Calculated properties

Q: What does r2SCAN+D3(BJ)-ATM give for the (010) surface of RuAgO4 in P-1 (9.6 Å film)?
A: The work function is 5.61 eV.

Task: estimate the r2SCAN+D4 result for the (111) facet of cesium hexachlorocerate(IV) (Cs2CeCl6) in Fm-3m (film 6.1 angstroms in thickness).
Answer: surface energy σ 0.10 J/m²

Q: What does LDA give for a neutral vacancy on the oxygen sublattice (site 1 of 3) in K2S2O5 in P21/m (36-atom supercell, elemental reference states) (remark: doubtful: it includes the strain energy of another functional's geometry)?
A: The defect formation enthalpy ΔH_f is 3.09 eV.

Task: estimate the r2SCAN result for Pt4Au in C2/m.
Answer: lattice parameter a 4.840 Å, b lattice parameter 2.787 Å, unit-cell parameter c 11.75 Å, calculated density 20.68 g/cc, average nearest-neighbour interatomic distance 2.787 Å and mean bond length at the Au site for 12-fold coordination 2.837 Å

Q: What does OFR2 give for corundum-type V2O3 in R-3c (remark: doubtful: it includes the strain energy of another functional's geometry)?
A: The enthalpy of formation is -2.45 eV per atom.
As measured, it has a formation enthalpy of -296 kcal/mol (298 K).

Q: What does PBEsol give for Li substituting for Pd (next to 3 La and 6 Zn) in La3Pd4Zn4 in C2/m (1 in 12)?
A: The D(E) averaged from about 0.4 eV below to about 0.4 eV above E_F is 0.568 states/eV per atom.

Task: estimate the r2SCAN result for YWAs3 in P21/m.
Answer: average volume per atom 30.1 Å³/atom

Q: What does HSE06+D3(BJ) give for Ga5Al3Se5S3 in P3m1?
A: The theoretical max. energy gap near E_F is 1.739 eV and the theoretical HOMO-LUMO energy gap ΔE_HL is 1.739 eV.

Task: estimate the rVV10 result for Zr3TiTe12 in Cm.
Answer: average volume per atom 30.1 Å³/atom

Q: What does r2SCAN give for InGa2Al2P3Sb2 in C2?
A: The average volume per atom is 24.7 Å³/atom.

Q: What does PBEsol give for a neutral Ga vacancy in Zr5Ga2Sb in Fmmm (32-atom cell)?
A: The D(E) averaged from about 0.4 eV below to about 0.4 eV above E_F is 1.075 states/eV per atom.

Task: estimate the PBEsol result for Ni6CoPt in P-6m2.
Answer: B_0 236 GPa